Computed values

When ZrMn6AlIn3Sn2 (space group P-6m2) (spins ferromagnetic) is calculated with MS-PBEl, the near-Fermi-level density of states (DOS, window half-width ≈ 0.4 eV) is 0.733 states/eV per atom, the spin polarisation near the Fermi level is -39.63 % and the largest atomic spin magnetic moment is 2.648 Bohr magnetons. When RbNaMnH6 (space group F-43m) is calculated with GGA-PBEsol (remark: doubtful), the reciprocal of the direction-averaged inverse hole effective mass is 1.740 m_0. We ran r²SCAN on GeSe (space group P63/mmc) (+2.4% biaxial strain in the (10-10) plane) and found that its length of lattice vector c is 7.221 angstrom, its ρ is 5.437 g/cc, its average nearest-neighbor distance is 2.825 angstrom, its shortest Se nearest-neighbour distance is 2.825 angstrom, its first-shell Se bond distance (max.) is 2.883 angstrom and its εzz (z normal to the (10-10) plane) is -2.369 %. Measurements on unstrained GeSe (orthorhombic, Pnma) find a density of 5.6 g/cm³ (298 K). We ran EAM (force field) on Ni3Cu (space group Pmmn, #59) and found that its bulk elastic modulus is 149 GPa. When Nb2Si (space group I4/mcm, #140) is calculated with r²SCAN, the V/N is 16.3 Å³ per atom. We ran DFT-LDA on MnPtGe (space group P6_3/mmc, #194) and found that its enthalpy of formation is -0.18 eV per atom. When Ti4MnCu3 (space group P4/mmm, #123) is calculated with GGA-PBEsol, the near-Fermi-level density of states (DOS, window half-width ≈ 0.2 eV) is 1.014 states/eV per atom, the spin polarisation near the Fermi level is 4.43 % and the largest atomic spin magnetic moment is 0.432 Bohr magnetons. We ran r²SCAN+D3(BJ) on Hf2SnS4Te2 (space group P3m1, #156) (-0.8% equibiaxial strain in (0001)) and found that its lattice parameter along the a axis is 3.718 angstrom, its length of lattice vector c is 18.83 angstrom, its ρ is 6.330 g/cc, its average nearest-neighbor distance is 2.627 angstrom, its shortest S nearest-neighbour distance is 2.518 angstrom and its first-shell S bond distance (max.) is 2.592 angstrom. We ran EAM (force field) on MoPt7 (space group P-6m2, #187) and found that its bulk elastic modulus is 250 GPa. We ran DFT-LDA on Al2Ga2PAs3 (space group F-43m) and found that its calculated bandgap energy is 1.00 eV. We ran GGA-PBEsol on Ti3N2O (space group C2/m, #12) (in the Ti3C2O lattice) and found that its Debye temperature (elastic) is 789.2 K. When Sc4TiMnPt6 (space group P-3m1) (on the lattice of Sc4TiMnNi6) is calculated with r²SCAN, the net magnetic moment μ is 0.27 Bohr magnetons per atom. When TiCrAlC (space group P-3m1, #164) is calculated with optB88-vdW, the near-Fermi-level density of states (DOS, window half-width ≈ 0.2 eV) is 0.473 states/eV per atom. We ran GGA-PBEsol on Mg2ZnBN3 (space group P63/mmc) (-0.75% biaxial strain in the (0001) plane) and found that its electron effective mass m* is 0.22 m_0. We ran r²SCAN on VTi2Si3C6 (space group P3m1, #156) (+2% axial strain along [11-20] at fixed cross-section) and found that its R(589 nm) is 36.21 %, its real refractive index (589 nm) is 3.867, its optical extinction coefficient at a wavelength of 589 nm is 0.748, its real refractive index (193 nm) is 1.759 and its optical extinction coefficient at a wavelength of 193 nm is 1.771. When 2H-copper aluminum dioxide (space group P6_3/mmc, #194) (+1.5% equibiaxial strain in (10-10)) is calculated with HSEsol, the calculated minimum direct band gap is 3.899 eV.